{"compound": "MnNi2Pt", "space_group": "#119", "method": "r2SCAN", "Pt-site V_zz [×10²¹ V/m²]": -1.34, "asymmetry parameter of the electric field gradient at Pt": 0.00}
{"compound": "Rb2USi4O12", "space_group": "#2", "system": "temperature: 300 K", "method": "r2SCAN", "median mean free path Λ of thermal energy carriers [nm]": 1.2, "median relaxation time τ of the heat carriers [ps]": 0.90}
{"compound": "MnNi4Ga", "space_group": "C2/m", "method": "r2SCAN+SOC", "Mn orbital moment for magnetization along [3 0 −1] [μB]": 0.017, "Mn orbital moment for magnetization along [0.55 0 1] [μB]": 0.018}
{"compound": "CaBi2HfO6", "space_group": "R3", "system": "Nb on Hf's site, in the growth that favours it most", "method": "r2SCAN with HSE06 band edges", "ΔH_f (E_F = E_VBM + E_g/2) [eV]": -0.17}